Q: What does HSE06 hybrid DFT give for ordered GaP0.4As0.4Sb0.2 (space group R3m, #160)?
A: The CBM effective mass is 0.09 m0.

Task: estimate the r2SCAN0 result for As3GaIn5Sb3 (space group P3m1, #156).
Answer: theoretical minimum direct band gap 0.590 eV

Q: What does DFT (PBEsol) give for AsBInP (space group Pmm2, #25)?
A: The average volume per atom is 18.7 A^3/atom.

Q: What does r2SCAN+D3(BJ) give for Sb2Se2Te (space group R3m, #160) (-3% uniaxial strain along [0001])?
A: The strain energy is 2.743 meV per atom and the tension-positive uniaxial stress is -1.043 GPa.